compound & space group & system & theory & remark & result \\
\hline
Hg2 Mg1 S1 Te2 & P3m1 & - & r²SCAN & - & bulk modulus B_0 43 GPa \\
Ge1 Pb3 & P2/m & - & PET-OMAD-S (machine-learned potential) & - & minimum optical phonon frequency ω_min at the Γ point (imaginary modes negative) 17.71 cm^-1 \\
hexagonal close-packed silver & - & initial structure: hcp & LDA (VWN) & doubtful & average Fermi velocity 12.68 10⁵ m/s \\
hafnium titanium nitride (HfTiN₂) & Pmmn & biaxially strained by +3% in the (001) plane & GGA-PBEsol & - & volume per atom 10.8 A^3/atom \\